Calculated properties

[DFT (r2SCAN)] Cu5ScO4 (space group P2_1/c): atomic volume = 12.8 Å³/atom
[r2SCAN+U] SrCu3O4 (space group Cmmm): shear modulus G = 46 GPa, Young's modulus E = 120 GPa